{"formula": "CuIn2Se3Cl", "sg": "Cm", "case": "(010) facet, 10.2 Å film", "xc": "PBEsol", "E_vac − E_VBM [eV]": 5.36}
{"formula": "Tl2ZrBr6", "case": "(001) film, about 12 Å thick (on the ordered crystal's own axes), with I for the outermost Br", "xc": "TM", "E_vac − E_VBM [eV]": 6.33}
{"formula": "delafossite SmCuO2", "case": "(11-20) facet, 3.6 Å film", "xc": "N12", "E_vac − E_VBM [eV]": 3.92}
{"formula": "SrMoO4 (strontium molybdenum oxide)", "sg": "Cmcm", "case": "(100) facet, 3.8 Å film", "xc": "PBEsol", "E_vac − E_VBM [eV]": 7.23}
{"formula": "SrHI", "sg": "P4/nmm", "case": "two-dimensional (2D) nanosheet, 2 layers", "xc": "LDA", "E_vac − E_VBM [eV]": 6.50}
{"formula": "CsGaBiH (cesium gallium bismuth hydride)", "sg": "P3m1", "case": "(11-20) facet, 11.3 Å film", "xc": "HISS", "E_vac − E_VBM [eV]": 4.09}
{"formula": "MnSnS4 (manganese tin sulfide)", "sg": "P2/m", "case": "two-dimensional (2D) nanosheet, 2 layers", "xc": "r2SCAN+rVV10", "E_vac − E_VBM [eV]": 6.44}
{"formula": "CuHg2InSe4 (copper mercury indium selenide)", "sg": "Cm", "case": "(010) facet, 6.3 Å film", "xc": "PBEsol+D3", "E_vac − E_VBM [eV]": 4.84}